Formula  Space group  Case  Functional  Remark  Result
Ca3 Fe1 N3  P6_3/m, hexagonal  +1% (0001) biaxial strain, out-of-plane dimension fixed  DFT (PBEsol)  -  magnetic moment 0.00 μB per atom
Al1 B3 N4  Imm2, orthorhombic  1 GPa  MACE-MPA-0+D3(BJ) (machine-learned potential)  -  volume 9.2 Å³ per atom
Cr1 Ga1 O3  R3c, rhombohedral  -  MACE-MPA-0 (machine-learned potential)  -  lowest optical phonon at the zone centre (negative if imaginary) 168.1 cm⁻¹
Hf1 S4 Se2 Sn2  -  two-dimensional (2D) nanosheet, +1.2% equibiaxial in-plane strain  DFT (PBE)  doubtful  ionization energy 6.46 eV
SiGe5N8  Pm  +1.5% biaxial strain in the (001) plane  PET-OMat-S (machine-learned potential)  -  volume 12.6 Å³ per atom
Co2 Ge1 Ni2 Si3  Pm, monoclinic  +3% biaxial strain parallel to (001)  DFT (PBE)  -  strain normal to the (001) plane -2.707 %
Al1 In1 O3  R3c, rhombohedral  -  HSE06@PBE  -  calculated band gap 3.80 eV
Fe2 Ni9 Pt1  P4/mmm, tetragonal  +3% biaxial strain parallel to (100)  DFT (PBEsol)  -  magnetic moment 0.93 μB per atom
Cl1 Li1 P1 Y1  R3m, rhombohedral  +0.75% biaxial strain parallel to (0001)  PBE+D3(BJ)  -  lattice constant a 3.975 Å; lattice constant c 18.80 Å; density 3.143 g/cm³; mean distance to the nearest neighbour 2.653 Å; shortest distance from Li to its first shell of neighbours 2.528 Å; longest distance from Li to its first shell of neighbours 2.528 Å
Bi2 Fe1 O6 Sc1  R3, rhombohedral  uniaxial [0001] strain of +0.75%  DFT (PBEsol)  not the ground state  mean transverse strain -0.126 %
BeZnO2  Pmn21  -2% biaxial strain in the (001) plane  mBJ  -  calculated band gap 4.05 eV
ordered MoSe1.25Te0.75  P3m1, trigonal  -  HSE06@PBE  -  calculated band gap 0.74 eV